Calculated properties

Crystal & Space group & System & Functional & Average nearest-neighbour interatomic distance [Å] & Separation of the film's two opposite outermost atomic planes [Å] & Shortest nearest-neighbor distance [Å] \\
\hline
alpha′-InAg$_3$ & - & (111) facet, d$_{slab}$ = 9.6 Å & r²SCAN & 2.934 & 7.786 & 2.921 \\
GaB$_2$P$_2$Sb & P3m1 & (11$\bar{2}$0) facet, d$_{slab}$ = 7.2 Å & r²SCAN & 2.045 & 6.271 & 1.897 \\